{"compound": "CaPbSn2Te2S2", "space_group": "Imma", "method": "MACE-MPA-0 (machine-learned potential)", "Θ_D (elastic) [K]": 210.9}
{"compound": "Ti2SiGe3", "space_group": "Pm", "method": "GGA-PBEsol", "Θ_D (elastic) [K]": 507.0}
{"compound": "orthorhombic B3AlNP3", "space_group": "Amm2", "method": "GFN1-xTB (tight binding)", "Θ_D (elastic) [K]": 816.6}
{"compound": "orthorhombic Sc2TaNbO8", "space_group": "Immm", "method": "MACE-MPA-0 (machine-learned potential)", "Θ_D (elastic) [K]": 568.0}
{"compound": "orthorhombic SrCuCo2F8", "space_group": "Cmmm", "method": "GGA-PBEsol", "Θ_D (elastic) [K]": 320.4}
{"compound": "Ta2NbMo8", "space_group": "C2/m", "method": "GGA-PBEsol", "Θ_D (elastic) [K]": 409.9}
{"compound": "monoclinic AuAgBiSe3", "space_group": "P2_1/m", "method": "GGA-PBEsol", "Θ_D (elastic) [K]": 119.1}
{"compound": "orthorhombic YZr2Ga", "space_group": "Cmcm", "method": "GGA-PBEsol", "Θ_D (elastic) [K]": 263.4}
{"compound": "tetragonal Hf2Pt2InSb", "space_group": "I-42d", "method": "GGA-PBEsol", "Θ_D (elastic) [K]": 272.5}
{"compound": "tetragonal Fe2Pd5Pt", "space_group": "I4/mmm", "method": "DFT-LDA", "Θ_D (elastic) [K]": 368.1}
{"compound": "monoclinic Nb2NiSi2", "space_group": "C2/m", "method": "r2SCAN meta-GGA", "Θ_D (elastic) [K]": 599.5}
{"compound": "monoclinic Na6CdGe2", "space_group": "C2/m", "method": "GGA-PBEsol", "Θ_D (elastic) [K]": 197.4}